First-principles data

Crystal	Symmetry	Theory	Bulk modulus [GPa]
rhombohedral Ni2HgAl3	No. 166	r2SCAN	114
tetragonal Na7Ca2Pd	No. 129	r2SCAN	12
Co7ZnB4	Cmmm	r2SCAN	248
cubic LaY(BH4)6	No. 202	r2SCAN	29